Calculations on aqueous [Pt(C6H5N3)(OH)4(H2O)] (octahedral, singlet, ligand bound by 1 ring N, protonated at ring N; ligand, in any protonation state: benzotriazole) with B3LYP-D4/C-PCM with 12 explicit outer waters yield an average Pt–N bond distance to the ligand ring of 2.030 Å, a Pt–O(H) bond length (avg.) of 2.011 Å, an average Pt–OH₂ bond length of 2.077 Å, a hydrogen-bond number N<sub>HB</sub> (donor: solute, acceptor: outer waters) of 7 and a number of solute–outer water hydrogen bonds with the solute as acceptor of 6.